DFT results

crystal & system & functional & remark & 69Ga isotropic hyperfine interaction at the main spin-bearing atom, charge state 0 [MHz] \\
\hline
an N vacancy with added O near the interface of Al2O3 on GaN(0001) & 1.5 Å into the GaN from interface 1, the Ga face, (0001), of GaN against Al2O3 & HSE06 hybrid DFT & one site in one model; this method missed its lab check & 2031.1 \\
dangling bond of N3≡Ga• type near the Si₃N₄ interface with both polar faces of GaN & 0.6 Å deep in GaN, interface 1, Ga-face (0001) GaN/Si₃N₄ & HSE06 hybrid DFT & one site in one model; this method missed its lab check & 2450.0 \\